Task: estimate the r²SCAN+rVV10 result for orthorhombic magnesium scandium oxide Mg2Sc2O5 (Cmcm).
Answer: D_calc 3.91 g cm⁻³, energy relative to the most stable decomposition products 67 meV atom⁻¹ and cohesive energy of the solid 6.37 eV/atom

Task: estimate the r²SCAN+rVV10 result for orthorhombic CO2Ti4 (Pnma).
Answer: magnetic moment per atom 0.0 μB/atom